double perovskite Sr2InNbO6 [P2_1/c, No. 14], nitrogen replacing oxygen, atomic position 4e: 0.19, 0.21, 0.46 | r2SCAN with HSE06 band edges (remark: further charges may be stable) | unpaired electrons (charge +3): 0.00 | unpaired electrons (charge +2): 1 | unpaired electrons (charge 0): 1 | unpaired electrons (charge -1): 0.00
tetragonal AgGa3As2Se2 [P-4m2, No. 115], nitrogen replacing selenium | r2SCAN with HSE06 band edges | unpaired electrons (charge 0): 1 | unpaired electrons (charge -1): 0.00
CaHfTi2O7 [P-1], Nb on Hf's site, site 2i at 0.5 0.76 0.97 | r2SCAN with HSE06 band edges | unpaired electrons (charge +1): 0.00 | unpaired electrons (charge 0): 1
hexagonal Mg2Mo3O8 [P6_3mc, No. 186], chlorine replacing oxygen, Wyckoff position 2a (0, 0, 0.05) | r2SCAN with HSE06 band edges | unpaired electrons (charge +1): 0.00 | unpaired electrons (charge 0): 1 | unpaired electrons (charge -1): 0.00
M-LiTa3O8, chlorine replacing oxygen, Wyckoff site 8f, x = 0.15, y = 0.05, z = 0.06 | r2SCAN with HSE06 band edges | unpaired electrons (charge +1): 0.00 | unpaired electrons (charge 0): 1 | unpaired electrons (charge -1): 0.00
monoclinic ordered Ga0.25Al0.75N [Pm, No. 6], gallium vacancy | r2SCAN with HSE06 band edges (remark: further charges may be stable) | unpaired electrons (charge +3): 0.00 | unpaired electrons (charge +1): 4 | unpaired electrons (charge 0): 3 | unpaired electrons (charge -1): 2 | unpaired electrons (charge -2): 1 | unpaired electrons (charge -3): 0.00
MgCd2Te3 [Cc], In on Cd's site, site 4a at 0.0 0.25 0.5 | r2SCAN+rVV10 with HSE06 band edges | unpaired electrons (charge +1): 0.00 | unpaired electrons (charge 0): 1 | unpaired electrons (charge -1): 0.00
15R-zinc sulphide [R3m, No. 160], lithium replacing zinc, Wyckoff position 3a (0, 0, 0) | r2SCAN with HSE06 band edges (remark: further charges may be stable) | unpaired electrons (charge 0): 1 | unpaired electrons (charge -1): 0.00
monoclinic Sr6Y2Ga4O15 [C2, No. 5], manganese replacing gallium, crystallographic site 4c, frac. coords. [0.01, 0.51, 0.23] | r2SCAN with HSE06 band edges (remark: further charges may be stable) | unpaired electrons (charge +2): 2 | unpaired electrons (charge +1): 3 | unpaired electrons (charge 0): 4 | unpaired electrons (charge -1): 5 | unpaired electrons (charge -3): 5 | unpaired electrons (charge -4): 4
Rb2SrThS4 [P2/m], Y on Th's site | r2SCAN+rVV10 with HSE06 band edges | unpaired electrons (charge +1): 0.00 | unpaired electrons (charge 0): 1 | unpaired electrons (charge -1): 0.00
orthorhombic Na2PdO2 [Immm, No. 71], palladium antisite on the sodium site | r2SCAN with HSE06 band edges | unpaired electrons (charge +1): 0.00 | unpaired electrons (charge 0): 1 | unpaired electrons (charge -1): 0.00
cubic ordered In0.75Al0.25As [P-43m, No. 215], chromium replacing indium | r2SCAN+rVV10 with HSE06 band edges | unpaired electrons (charge +1): 2 | unpaired electrons (charge 0): 3 | unpaired electrons (charge -1): 4